Computed values

intermediate of the gas-phase ligand exchange Hf(CH3O)4 + SiH3N(CH3)2 → Hf(N(CH3)2)(CH3O)3 + SiH3OCH3, singlet state, old and new bonds both present by ωB97X-D3(BJ) -> relative entropy at 298 K and 1 bar (vs. separated reactants) -189.2 J/(mol K), total Hirshfeld charge of the reactant 1 fragment -0.02 e
aqueous Si-O scission with H<sub>3</sub>PO<sub>4</sub> as the etching species (Si(OH)<sub>2</sub>F-OSiH<sub>3</sub> cluster for SiO<sub>2</sub>), 1 M etchant, 2 more waters treated explicitly, associative channel by ωB97M-V/SMD//B3LYP-D4 (remark: this method missed its lab check) -> gas-phase electronic contribution to ΔG‡ at 25 °C -69.9 kJ mol⁻¹, implicit solvation contribution to the free energy barrier at 25 °C 61.7 kJ mol⁻¹, ZPE correction to the activation free energy at 25 °C 4.6 kJ mol⁻¹, thermal enthalpy contribution to the Gibbs free energy of activation at 25 °C -4.9 kJ mol⁻¹, −TΔ‡S (25 °C) 64.0 kJ mol⁻¹
sapphire (aluminum(III) oxide), nitrogen-on-oxygen substitution next to a magnesium-on-aluminum substitution, charge state +3, C1 symmetry by HSE06 at r²SCAN's lattice -> mean N–O distance (defect N to 2 O neighbours) 1.344 Å
4H-SiC in P63mc, Cl on C's site next to Sc on Si's site, in its lowest form at each charge by DD-r²SCAN (remark: not checked against measurements) -> lowest diagonal component of the elastic dipole tensor in its principal axes, for charge state +2 and a Fermi level at the valence band edge (positive if it swells the crystal) 7.2 eV, intermediate principal value of the elastic dipole tensor (positive = expansive) for charge state +2, Fermi level at the VBM 37.1 eV, largest elastic dipole eigenvalue at charge +2, Fermi energy at the valence-band maximum (positive if the lattice expands) 37.1 eV
MgZnSe<sub>2</sub> in P-4m2, no. 115, lithium interstitial, chemically ordered alloy by HSE06 (remark: a lower state may be missing; this method missed its lab check) -> highest thermodynamically stable charge state 1 e, minimum stable charge q<sub>min</sub> 0.00 e
(0001) surface of β-Si<sub>3</sub>N<sub>4</sub> covered with NH<sub>2</sub> (6.0 nm⁻²) and NH (6.0 nm⁻²), reaction N-H* + SiH3(NsBu2) → N-SiH3* + HNsBu2 (first ligand exchange; NsBu2 = di-sec-butylamido), 1.50 nm² supercell by r²SCAN+rVV10 -> new Si-N bond length in the product 1.71 Å
indium gallium oxide (amorphous, 1 In per 1 Ga), O atom (bonded to 4 In; to 3 In without the defect; 2.80 Å from the defect) at an O vacancy holding one H (charge +1; as H on metal; the missing O was bonded to 3 In and 1 Ga; nearest metals In at 2.5 Å, In at 2.5 Å, In at 2.7 Å, Ga at 2.7 Å and In at 3.0 Å) by r2SCAN (remark: such values missed their lab check; a learned potential made the glass; includes a lasting rearrangement of the glass; the sign means little, as η is near 1) -> NQCC C_Q for ¹⁷O -2.62 MHz, η<sub>Q</sub> 0.91
CCHCC(ads) → CHC(ads) + C2(ads) on Ir(100) by r²SCAN+rVV10//rev-vdW-DF2 (remark: not checked against measurements) -> ΔE<sub>rxn</sub> (species adsorbed separately) 0.13 eV
beta-gallium sesquioxide, gallium interstitial next to a calcium-on-gallium substitution, charge 0, on the Ga site with 6 O at 1.94 to 2.07 Å, atom: Ga with 4 O at 1.94 to 2.04 Å and 1 Ga at 2.25 Å, part of the defect by PBEsol ΔSCF on r²SCAN geometries (remark: such values missed their lab check, which had only other elements) -> Ga 2p core-level binding energy shift relative to the average over Ga sites in the perfect crystal -0.55 eV
amorphous 3:2:1 indium-gallium-zinc oxide, O atom (bonded to 2 In and 1 Ga; 2.62 Å from the defect) at interstitial H (charge -1; as a hydroxyl; nearest metals In at 2.6 Å, In at 2.6 Å, Ga at 2.7 Å, In at 2.7 Å and Ga at 3.0 Å) by LAK on r²SCAN geometries (remark: such values missed their lab check; a learned potential made the glass; it may ionize in a larger cell; metals trap two of the electrons, and in HSE06 such forms are almost never as stable as charge +1) -> NQCC C_Q for ¹⁷O 5.35 MHz
gaseous GeH2(OMe2), name: (dimethyl ether)dihydridogermanium by binary-encounter-Bethe (BEB) theory on G0W0 levels//ωB97X-D3(BJ) (remark: this method missed its lab check) -> maximum total ionisation cross section by electron impact 12.9 Å²
IrSi in Pnma, Co migration by the interstitial mechanism, axes b < a < c by RPBE on r²SCAN geometries (remark: not checked against measurements) -> E<sub>m</sub> along [010] 2.12 eV, migration barrier within the (100) plane 2.50 eV, 3D migration barrier 2.50 eV, solution energy at the highest saddle point, relative to bulk Co 2.98 eV
zinc-blende cadmium(II) telluride, rhenium-on-cadmium substitution, charge +1, atom: Te with 1 Re at 2.60 Å and 3 Cd at 2.93 Å, 2.6 Å from the defect by HSE06 ΔSCF on r²SCAN geometries (remark: such values missed their lab check, which had only other elements) -> binding-energy shift of the Te 3d photoemission peak from its position in the defect-free material 0.59 eV
vacant N site close to the coherent, pseudomorphic Al<sub>0.25</sub>Ga<sub>0.75</sub>N/GaN(0001) interface, 0.9 Å into the GaN from interface 2, the N face, (000-1), of GaN against Al0.25Ga0.75N, total charge +1, reaction: the N vacancy + H2 → 2 H on its cations by HSE06 + transition-state theory with a kT/h prefactor (remark: one path at one site in one model; the H2 is bound to the site; not checked against measurements) -> log10 of the reverse-reaction rate per second with zero-point vibrational energy correction, 125 °C -9.7, log10 of the reverse-reaction rate per second with zero-point vibrational energy correction, 400 °C -0.2
first intermediate in the aqueous cleavage of the Ge-Ge bond of Ge(GeH3)(OH)2-GeH3 (a cluster model of germanium) by HF2⁻, 1 further explicit water, etchant at 1 mol/L, associative path; at this point: adduct by ωB97M-V/SMD//B3LYP-D4 -> Ge–Ge(leaving group) Wiberg bond index 0.93, IAO charge on the central Ge atom 0.96 e, leaving Ge atom charge (IAO) 0.25 e, WBI of the newly formed Ge–F bond 0.31
InGaZnO<sub>4</sub> in the amorphous phase, O atom (bonded to 3 In; 3.89 Å from the defect) at an O vacancy (charge +2; the missing O was bonded to 1 In, 1 Ga and 2 Zn; nearest metals Zn at 2.2 Å, Zn at 2.4 Å, Ga at 2.5 Å, In at 2.6 Å and Ga at 3.5 Å) by r2SCAN (remark: such values missed their lab check; a learned potential made the glass) -> NQCC C_Q for ¹⁷O 4.27 MHz, η<sub>Q</sub> 0.77
gas-phase dissociative ionization e⁻ + TeCl(OtBu) → TeCl⁺ + OtBu + 2 e⁻ by B2GP-PLYP-D3(BJ)//ωB97X-D3(BJ) (remark: not checked against measurements) -> thermochemical onset at 0 K 11.19 eV
hydroxylated wz-ZnO(10-10) surface bearing 3.0 terminal and 3.0 bridging OH plus 3.0 H<sub>2</sub>O per nm², reaction O-H* + BCl3 → O-BCl2* + HCl (first ligand exchange), 1.34 nm² surface cell by r²SCAN+rVV10 (remark: this method missed its lab check on barriers; other bonds change too; the products lie above the transition state; the saddle covers only part of the step) -> E<sub>a</sub> from the adsorbed state 0.44 eV, transition-state energy relative to the separated reactants -1.48 eV
uncovered (110) surface of GeO<sub>2</sub> with the rutile structure, ordered monolayer of the phosphonic acid C12H27O3P (R-PO(OH)2 → RPO3H* + H*, R = dodecyl, H* on a surface anion), surface density 4.2 molecules per nm², 3 in each cell by rev-vdW-DF2 (remark: this kind of calculation missed its lab check; sensitive to the slab's thickness; not every molecule is bonded to the surface; a proton has passed between the heads, so the equation gives their average form) -> ML thickness (top atom of uncoated substrate to top atom of film, leaving out H) 13.9 Å
Rh(acac)(cod) adsorbed on Rh(111) precovered with 5.7 CO per nm², 1.57 nm² cell, acac: acetylacetonate, cod: 1,5-cyclooctadiene by rev-vdW-DF2 -> q<sub>ads</sub> (Bader) 0.04 e, ΔΦ (after minus before adsorption) -1.67 eV, highest unscaled harmonic adsorbate frequency ω<sub>max</sub> 3073 cm-1
Mo(acac)3* → Mo(CH<sub>3</sub>C(O)CC(CH<sub>3</sub>)O)(acac)2* + H* step on molybdenum (110) bearing 11.4 adsorbed Si atoms per nm², 1.75 nm² cell, acac: acetylacetonate by rev-vdW-DF2 (remark: this method missed its lab check on clean surfaces' barriers) -> activation barrier relative to the adsorbed reactant 0.77 eV, E<sub>TS</sub> relative to the gas-phase reactant -0.89 eV
amorphous 2:1:3 indium-gallium-zinc oxide, Zn atom (neighbours O at 1.94, 1.97, 2.10, 2.20 and 2.30 Å; nearest metal Zn at 2.48 Å), defect-free, melt-quenched sample 4 by r2SCAN (remark: not checked against measurements; a learned potential made the glass) -> Zn 1s XPS binding energy shift (initial-state approximation) referenced to the mean of all Zn sites in the defect-free film -0.35 eV
amorphous 1:2:1 indium-gallium-zinc oxide, O atom (bonded to 3 Ga at 1.82 to 2.04 Å), defect-free, melt-quenched sample 7 by r²SCAN with semicore states (remark: such values missed their lab check; a learned potential made the glass) -> NQCC C_Q for ¹⁷O 6.18 MHz
one F atom replacing one O atom in amorphous In-Ga-Zn oxide (In:Ga:Zn atomic ratio 5:1:3) by DD-PBE0 (remark: a learned potential made the glass; not checked against measurements; a lower hop is often missed; one hop doesn't show how mobile it is) -> SD of the lowest hop barrier over sites, F hopping at charge +1 0.55 eV
RuCp2 adsorbed on Ru(10-15) precovered with 1.8 (Cp) per nm², surface cell area 1.69 nm² by RPBE//rev-vdW-DF2 (remark: the same calculation in rev-vdW-DF2 missed its lab check on clean surfaces; an adsorbate's ring lies on the surface, and has nearly left its metal; an adsorbed state may be short-lived; it binds differently on the clean surface) -> weakening of adsorption relative to the clean surface (positive if weaker) 1.25 eV
baddeleyite (zirconium(IV) oxide), rhodium-on-zirconium substitution, charge 0, spin 1/2, about C1 symmetry, nucleus: O with 1 Rh at 1.90 Å and 2 Zr at 2.10 to 2.19 Å, 1.9 Å from the atom with the most spin by HSE06 -> principal component of A(¹⁷O) with the smallest absolute value 9.62 MHz, principal component of A(¹⁷O) with the second-largest magnitude 12.0 MHz, ¹⁷O HFC principal value A<sub>ii</sub> (greatest in magnitude) -57.7 MHz, core contribution to the ¹⁷O Fermi contact term 17.7 MHz
the reaction 5 Ti(C6H6)2(g) + 3 SiH3CH3(g) → Ti5Si3(s) + 10 C6H6(g) + 3/2 C2H4(g) + 6 H2(g) by optB88-vdW//rev-vdW-DF2 (remark: this method missed its lab check, putting depositions too far uphill) -> ΔE<sub>rxn</sub> (electronic) -3.33 eV, ΔG<sub>rxn</sub> (200 °C, each gas at 1 bar) -9.22 eV, ΔG<sub>rxn</sub> (300 °C, each gas at 1 bar) -10.37 eV, ΔG<sub>rxn</sub> (400 °C, each gas at 1 bar) -11.52 eV
lithium metatantalate in R3c, no. 161, cleavage along the (10-11) plane, LiNbO<sub>3</sub> structure type, corrugated cleavage plane, 0.60 Å interlock, both surfaces O-terminated by r2SCAN (remark: this cut was chosen for its relaxed work, and a flat one may break fewer bonds; on a k-mesh that may miss the band edges) -> calculated bandgap at a rigid opening displacement of 1.05 Å 2.62 eV, calculated bandgap at a rigid opening displacement of 1.4 Å 2.27 eV, calculated bandgap at a rigid opening displacement of 1.9 Å 1.74 eV, calculated bandgap at a rigid opening displacement of 2.6 Å 1.06 eV, calculated bandgap at a rigid opening displacement of 3.6 Å 0.35 eV
amorphous Ga-Zn oxide (Ga:Zn = 2:1), O atom (neighbours Ga at 1.83 Å (which has 4 O), Zn at 1.96 Å (4 O), Zn at 2.00 Å (4 O)), defect-free, quenched sample 4, 1 eV broadening, energy scale calibrated to ZnO's measured peak by LAK with a full core hole on r²SCAN geometries (remark: such values missed their lab check; a learned potential made the glass) -> rising-edge energy at 0.25 Mb in the O K-edge absorption spectrum 532.39 eV, intensity-weighted mean energy of the O K-edge absorption (528–548 eV) 538.17 eV, O K-edge XANES peak energy (peak 1 of 2) 534.4 eV, energy of the 2nd of 2 maxima in the oxygen K-edge X-ray absorption spectrum 538.6 eV
indium gallium oxide (amorphous, 1 In per 2 Ga), Ga atom (bonded to 4 O; 3.54 Å from the defect) at an O vacancy with one H 2.7 Å away (charge -1; as H on metal; the missing O was bonded to 1 In and 2 Ga; the metals nearest to the vacant site are Ga at 0.8 Å, In at 2.3 Å, Ga at 2.8 Å, Ga at 3.2 Å and Ga at 3.5 Å) by r2SCAN (remark: such values missed their lab check; a learned potential made the glass; metals trap two of the electrons, and in HSE06 such forms are almost never as stable as charge +1) -> ⁷¹Ga quadrupolar coupling constant C_Q 26.9 MHz, η<sub>Q</sub> 0.61
SiO<sub>2</sub> on Si<sub>0.75</sub>Ge<sub>0.25</sub>(001) pseudomorphic to Si, O atom (bonded to 2 Si at 1.65 Å with an angle of 125°; 2.5 Å from the defect's centre; 1.4 Å into the Si0.75Ge0.25 from the interface) at interstitial H (charge 0; spin moment 1 μB; 0.6 Å into the amorphous SiO2 from the interface) in a stack by HSE06 ΔSCF (remark: atoms' shifts narrowly missed their lab check; one small model of the interface; the alloy is an ordered stand-in; the mean of any spin-split line; includes a wider rearrangement of the stack; includes this model's interface dipole) -> E<sub>B</sub> − ⟨E<sub>B</sub>⟩ for O 1s (average taken inside the amorphous SiO<sub>2</sub> without the defect) -1.32 eV
the gas-phase ligand exchange HfF4 + BCl3 → HfClF3 + BCl2F by ωB97M-V//ωB97X-D3(BJ) (remark: not checked against measurements) -> heat of reaction ΔH at 298 K -39.6 kJ mol⁻¹, Gibbs free energy of reaction at 100 °C and 1 bar -47.0 kJ mol⁻¹, Gibbs free energy of reaction at 200 °C and 1 bar -48.9 kJ mol⁻¹, Gibbs free energy of reaction at 300 °C and 1 bar -50.6 kJ mol⁻¹, Gibbs free energy of reaction at 400 °C and 1 bar -52.3 kJ mol⁻¹